First-principles data

crystal  symmetry  system  theory  remark  binding energy of interstitial oxygen to the vacancy excluding ZPE (positive for attraction) [eV]  trapping energy of interstitial oxygen at the vacancy (positive if trapping is favourable, including r2SCAN zero-point energy) [eV]
cubic Nb  Im$\bar{3}$m  bound vacancy–oxygen pair, oxygen with 5 Nb in its first coordination shell  r²SCAN+rVV10 on rescaled r²SCAN geometries  not checked against measurements  0.77  0.78